HSE06 hybrid DFT predicts that trigonal Cd₃Mg₂ZnS₄Se₂ [P3m1, trigonal] (remark: doubtful: it includes the strain energy of another functional's geometry) has an energy of mixing from Cd3Zn3S4Se2 and Cd3Mg3S4Se2 in the P3m1 structure of -2.796 meV/atom.
HSE06 hybrid DFT gives trigonal Cd₃MgZn₂S₄Se₂ [P3m1, trigonal] (remark: doubtful: it includes the strain energy of another functional's geometry) an energy of mixing from Cd3Zn3S4Se2 and Cd3Mg3S4Se2 in the P3m1 structure of 11.54 meV/atom.